{"compound": "HfO2", "space_group": "P42/nmc", "system": "Li on Hf's site", "method": "DD-RSH-CAM", "remark": "this charge state isn't settled", "shortest Li–O bond length, q = +3 [angstrom]": 1.79, "magnitude of the Li displacement from its lattice site for defect charge +3 [angstrom]": 0.73}
{"compound": "YAG (Y3Al5O12)", "system": "interstitial lithium", "method": "r2SCAN", "remark": "this charge state isn't settled", "shortest Li–O bond length, q = 0 [angstrom]": 1.80}
{"compound": "cubic SrTiO3", "system": "lithium-for-titanium substitution", "method": "r2SCAN", "remark": "this charge state isn't settled", "shortest Li–O bond length, q = +1 [angstrom]": 1.82, "magnitude of the Li displacement from its lattice site for defect charge +1 [angstrom]": 0.34, "shortest Li–O bond length, q = 0 [angstrom]": 1.84, "magnitude of the Li displacement from its lattice site for defect charge 0 [angstrom]": 0.34, "shortest Li–O bond length, q = -3 [angstrom]": 2.05, "magnitude of the Li displacement from its lattice site for defect charge -3 [angstrom]": 0.00}